Calculations on VGeSi in F222 with optB88-vdW yield a density of states within about 0.4 eV of the Fermi level of 0.568 states/eV per atom. With LDA, we obtain for monoclinic Co4 Cu3 Ni1 in #3 a density of states within about 0.4 eV of the Fermi level of 1.147 states/eV per atom, a spin polarisation near the Fermi level of -64.96 % and a largest spin moment on one atom of 1.574 μB. Calculations on orthorhombic Co1 Ge1 La2 Mn1 Si1 in #25 (1 + 1 superlattice) with PBEsol (remark: doubtful: the average over energy may be far from the value at the Fermi level itself, and can even change the other way) yield a density of states within about 0.4 eV of the Fermi level of 0.872 states/eV per atom and a spin polarisation near the Fermi level of -17.18 %. Calculations on orthorhombic N4 Nb2 Ta1 V1 in #25 (2 + 2 superlattice) with AM05 yield a density of states within about 0.4 eV of the Fermi level of 0.144 states/eV per atom. Calculations on tetragonal Co1 Cu1 in #123 (3 + 3 superlattice) with LDA (VWN) yield a density of states within about 0.4 eV of the Fermi level of 0.927 states/eV per atom, a spin polarisation near the Fermi level of -57.89 % and a largest spin moment on one atom of 1.619 μB. Calculations on orthorhombic Co2 Cu1 Ge2 in #51 with PBE yield a density of states within about 0.4 eV of the Fermi level of 0.617 states/eV per atom, a spin polarisation near the Fermi level of -6.13 % and a largest spin moment on one atom of 0.387 μB. With LDA, we obtain for tetragonal Ge1 Si1 W1 in #107 a density of states within about 0.4 eV of the Fermi level of 0.202 states/eV per atom. With PBE, we obtain for rock-salt ZrN a density of states within about 0.4 eV of the Fermi level of 0.336 states/eV per atom.